First-principles data

* Al₂Sc₃YN₆ [C2], -1% biaxial strain in the (001) plane: DFT (PBE) (remark: doubtful) m_e* 0.31 m_0